{"compound": "monoclinic HfO2", "space_group": "P21/c", "system": "(001) surface, 7.8 Å film", "expt.": "HfO2 (phase not stated): electron affinity = 2.5 eV", "method": "PBEsol", "remark": "doubtful: the cells may differ in a second way, such as a distortion that only some of them made, so their differences needn't come from the stated change", "electron affinity [eV]": 2.93}
{"compound": "zinc-blende AlAs", "space_group": "F-43m, No. 216", "system": "(1 1 0)-oriented surface, film thickness 10.1 Å", "expt.": "AlAs (zincblende, F-43m): electron affinity = 3.5 eV (298 K)", "method": "PBE+D4", "electron affinity [eV]": 4.57}
{"compound": "MoTe2", "system": "As substituting for Te in a sheet, 12.5% As", "method": "HSE06", "remark": "doubtful", "electron affinity [eV]": 4.96}
{"compound": "In3P2Sb", "space_group": "Imm2, No. 44", "system": "(1 0 0)-oriented surface, film thickness 8.7 Å", "method": "PBE", "electron affinity [eV]": 3.94}
{"compound": "PtTe2 (platinum telluride)", "system": "Ta-for-Pt substitution in a sheet, 1-in-12 replacement", "method": "PBE", "electron affinity [eV]": 4.22}
{"compound": "GeScSbSe4", "space_group": "R3m, No. 160", "system": "two-dimensional structure, number of layers: 2", "method": "PBE+D3(BJ)", "remark": "doubtful", "electron affinity [eV]": 4.86}
{"compound": "ordered Hf0.5Ti0.5O2", "space_group": "C2/m, No. 12", "system": "(1 0 0)-oriented surface, film thickness 5.0 Å", "method": "PBE", "electron affinity [eV]": 3.57}
{"compound": "ZrO2 (zirconium oxide)", "space_group": "P4_2/nmc, No. 137", "system": "(1 0 0)-oriented surface, film thickness 3.6 Å", "expt.": "ZrO2 (phase not stated): electron affinity = 2.07 eV", "method": "optB88-vdW", "electron affinity [eV]": 3.11}